r²SCAN run on beta-gallium oxide, gallium-site chromium (Cr_Ga), ground-state configuration in each charge state (remark: the supercell may bias an open shell's anisotropy; not checked against measurements) finished: ∂E^f/∂ε_biax, (001) plane, tensile ε > 0, q = +1, EF = VBM = 41 meV/%, dE_f/dε (uniaxial stress ∥ [100], tensile ε > 0, q = +1, EF = E_VBM) = 20 meV/%